Q: What does r2SCAN+rVV10 give for the reaction O-H* + Ru(tmm)(CO)3 → O-Ru(CO)3(tmm·H)* (Ru(tmm)(CO)3 = tricarbonyl(trimethylenemethane)ruthenium) at a full inhibitor layer of bis(dimethylamino)dimethylsilane (bound by SiMe2(NMe2)2 + H* → SiC4H12N* + C2H7N; 1.7 per nm²) on a-HfO₂ with an OH site density of 6.7 sites/nm² (lateral cell area: 1.19 nm²) (remark: one patch of a glass that a learned potential made)?
A: The reacting H···C separation at the transition state is 1.30 Å, the reacting Ru···O separation at the transition state is 2.11 Å, the reacting O···H separation at the transition state is 1.29 Å and the reacting Ru···C separation at the transition state is 3.21 Å.

Task: estimate the r2SCAN+rVV10 result for the reaction O-H* + Ru(C6H6)(chd) → O-Ru(C6H6)(chd·H)* (Ru(C6H6)(chd) = (benzene)(1,3-cyclohexadiene)ruthenium) at a full inhibitor layer of (dimethylamino)trimethylsilane (bound by SiMe3(NMe2) + H* → SiC3H9* + C2H7N; 2.8 per nm²) on amorphous SiO2 with 4.1 OH per nm² (1.45 nm² cell) (remark: a spectator ligand has slipped on or left its metal; one patch of a glass that a learned potential made; the slab has a lower form).
Answer: reacting H···C separation at the transition state 1.66 Å, reacting Ru···O separation at the transition state 2.32 Å, reacting O···H separation at the transition state 1.49 Å and reacting Ru···C separation at the transition state 2.17 Å

Task: estimate the r2SCAN+rVV10 result for the reaction O-H* + Ru(EtCp)2 → O-Ru(EtCp)* + EtCpH (Ru(EtCp)2 = bis(ethylcyclopentadienyl)ruthenium) at a full inhibitor layer of butanethiol (bound by BuSH + OH* → C4H9S* + H2O; 2.7 per nm²) on a-TiO₂ with an OH site density of 4.1 sites/nm² (lateral cell area: 1.46 nm²) (remark: an unconfirmed saddle; one patch of a glass that a learned potential made).
Answer: reacting H···C separation at the transition state 1.45 Å, reacting Ru···O separation at the transition state 2.16 Å, reacting O···H separation at the transition state 1.22 Å, shortest of 5 reacting Ru–C distances in the TS geometry 2.16 Å and maximum reacting Ru-C separation at the transition state among 5 3.09 Å

Q: What does r2SCAN+rVV10 give for the reaction O-H* + Ru(EtCp)2 → O-Ru(EtCp)* + EtCpH (Ru(EtCp)2 = bis(ethylcyclopentadienyl)ruthenium) at a full inhibitor layer of (dimethylamino)trimethylsilane (bound by SiMe3(NMe2) + H* → SiC3H9* + C2H7N; 3.9 per nm²), less one molecule per cell, on a-Ta₂O₅ with an OH site density of 4.7 sites/nm² (lateral cell area: 1.27 nm²) (remark: one patch of a glass that a learned potential made; the slab has a lower form)?
A: The reacting H···C separation at the transition state is 1.10 Å, the reacting Ru···O separation at the transition state is 2.84 Å, the reacting O···H separation at the transition state is 2.22 Å, the shortest of 5 reacting Ru–C distances in the TS geometry is 2.16 Å and the maximum reacting Ru-C separation at the transition state among 5 is 2.53 Å.

Q: What does r2SCAN+rVV10 give for the reaction O-H* + Ru(EtCp)2 → O-Ru(EtCp)* + EtCpH (Ru(EtCp)2 = bis(ethylcyclopentadienyl)ruthenium) at a full inhibitor layer of 3-hexyne (bound by hexyne + H* → C6H11*; 3.0 per nm²), less one molecule per cell, on hydroxylated monoclinic ZrO2(-111), with 4.5 bridging OH per nm² (1.33 nm² cell) (remark: the reference layer relaxed to a lower form)?
A: The reacting H···C separation at the transition state is 1.10 Å, the reacting Ru···O separation at the transition state is 2.80 Å, the reacting O···H separation at the transition state is 2.01 Å, the shortest of 5 reacting Ru–C distances in the TS geometry is 2.18 Å and the maximum reacting Ru-C separation at the transition state among 5 is 2.49 Å.

Task: estimate the r2SCAN+rVV10 result for the reaction N-H* + Ru(cymene)(chd) → N-Ru(cymene)(chd·H)* (Ru(cymene)(chd) = (1,3-cyclohexadiene)(p-cymene)ruthenium) at a full inhibitor layer of acetic acid (bound by AcOH + NH2* → C2H3O2* + NH3; 4.3 per nm²), less one molecule per cell, on a-Si₃N₄ with 4.3 NH₂/nm² and 4.3 NH/nm² (lateral cell area: 1.16 nm²) (remark: a spectator ligand has slipped on or left its metal; an unconfirmed saddle; one patch of a glass that a learned potential made; the slab has a lower form).
Answer: reacting H···C separation at the transition state 2.66 Å, reacting Ru···N separation at the transition state 2.13 Å, reacting N···H separation at the transition state 1.37 Å and reacting Ru···C separation at the transition state 2.12 Å

Q: What does r2SCAN+rVV10 give for the reaction O-H* + AlMe3 → O-AlMe2* + CH4 (AlMe3 = trimethylaluminium) at a full inhibitor layer of bis(dimethylamino)dimethylsilane (bound by SiMe2(NMe2)2 + H* → SiC4H12N* + C2H7N; 1.8 per nm²) on a-Al₂O₃ with an OH site density of 7.2 sites/nm² (lateral cell area: 1.11 nm²) (remark: one patch of a glass that a learned potential made; the slab has a lower form)?
A: The reacting H···C separation at the transition state is 1.58 Å, the reacting Al···O separation at the transition state is 1.87 Å, the reacting O···H separation at the transition state is 1.09 Å and the reacting Al···C separation at the transition state is 2.23 Å.